Computed values

Crystal; Space group; Case; Functional; Remark; Pair interaction energy E_int (negative values indicate attraction) [eV]
Ga3Al2B10P15; P1; close pair; DFT (LDA); doubtful: it includes the strain energy of another functional's geometry; 0.169
K3Na3Pt3SbTe5; P1; far pair; HISS; doubtful: it includes the strain energy of another functional's geometry; -0.015